{"compound": "clean rutile SnO₂(110) surface", "system": "top Sn atom (originally bonded to 5 O) carrying 2 OiPr (the surface has 2 H on its O atoms), cell area 1.29 nm²", "method": "r2SCAN+rVV10", "remark": "a state may be metastable; sensitive to the slab's thickness", "Sn Bader charge [e]": 2.50, "total net charge on the ligands (Bader) [e]": -1.17, "Δz of the Sn atom (positive outward) [Å]": 1.15, "length of the shortest bond between Sn and a surface atom [Å]": 2.04, "number of remaining Sn–surface bonds": 4}
{"compound": "Aurivillius-phase SBT", "space_group": "Cmc2₁", "system": "Sn_Ta defect", "method": "r²SCAN", "tin Bader net charge at a total defect charge of +1 [e]": 2.62, "tin Bader net charge at a total defect charge of -1 [e]": 2.62}
{"compound": "SnF₄(001) surface", "system": "top Sn atom (originally bonded to 6 F) carrying 2 CH3CN, cell area 1.65 nm²", "method": "r2SCAN+rVV10", "remark": "a state may be metastable", "Sn Bader charge [e]": 2.85, "total net charge on the ligands (Bader) [e]": 0.30, "Δz of the Sn atom (positive outward) [Å]": 0.25, "length of the shortest bond between Sn and a surface atom [Å]": 2.01, "number of remaining Sn–surface bonds": 4}